r2SCAN gives TiTaC in Cm a resistivity at 300 K of 126.2 μΩ cm.
r2SCAN predicts that AuTa4SiC2 in P-6m2 has a resistivity at 300 K of 40.4 μΩ cm.
PBEsol predicts that Ti3W in Immm (remark: doubtful) has a resistivity at 300 K of 59.8 μΩ cm.
PBEsol predicts that face-centered cubic palladium has a resistivity at 300 K of 8.2 μΩ cm. Measurements on it find a resistivity of 10.5 μΩ cm (electrical conductivity).
r2SCAN gives Zr2LuN3 in I4/mmm a resistivity at 300 K of 19.5 μΩ cm.
PBEsol gives TiMo5 in P-3m1 a resistivity at 300 K of 5.7 μΩ cm.
PBEsol gives Al4LiIr5 in P4/mmm a resistivity at 300 K of 3.5 μΩ cm.
r2SCAN gives ZnNiAuLa in R3m a resistivity at 300 K of 21.2 μΩ cm.
PBEsol gives WNb in P21/m a resistivity at 300 K of 5.1 μΩ cm.
r2SCAN predicts that AgAu5 in P-6m2 has a resistivity at 300 K of 3.5 μΩ cm.
PBEsol gives La2PTe in P4/mmm (cell parameters taken from La2AsTe) a resistivity at 300 K of 23.8 μΩ cm.
r2SCAN predicts that GaAuZr2 in P4/mmm has a resistivity at 300 K of 34.2 μΩ cm.
PBEsol gives Ru3Mo in Pmm2 a resistivity at 300 K of 15.2 μΩ cm.
r2SCAN gives Pd2Ta in Immm a resistivity at 300 K of 16.8 μΩ cm.
r2SCAN gives Al4Ni2ScLa in Amm2 a resistivity at 300 K of 67.6 μΩ cm.
r2SCAN gives Zr5TiC3 in R3 a resistivity at 300 K of 38.8 μΩ cm.